* Al4CoPt2Ag in No. 65: GGA-PBEsol lowest optical phonon at the zone centre (negative if imaginary) 55.05 cm⁻¹
* Sn6ScMg in No. 123: r²SCAN density 6.550 g/cm³, mean distance to the nearest neighbour 3.231 Å, lattice constant a 6.561 Å, lattice constant c 4.603 Å, mean distance from the Sn site to its 12 nearest neighbours 3.272 Å